| Compound | Symmetry | Method | Result | observed |
|---|---|---|---|---|
| krutaite (CuSe₂) | - | r²SCAN | logarithmic moment ω_log of the Eliashberg spectral function at the r2SCAN level 11.4 meV; λL (clean limit, r2SCAN) 66 nm; clean-limit coherence length (r2SCAN) 178 nm; relative spread of the superconducting gap Δk across the Fermi surface in r2SCAN 28 %; r2SCAN-calculated λ × mean-squared phonon energy 120 meV² | - |
| hexagonal YAlO₃ | - | r²SCAN | ΔHf -3.52 eV per atom | YAlO3 (perovskite, Pnma): formation enthalpy -1813.4 kJ/mol (298 K) |
| monoclinic TlInCl₂ | P2₁/m, No. 11 | r²SCAN+rVV10 | signed distance to the hull of all other phases (positive above) 28 meV per atom | - |
| cubic TiCuBe₂ | Fm-3m, No. 225 | r²SCAN+rVV10 | average volume per atom 10.8 Å3/atom | - |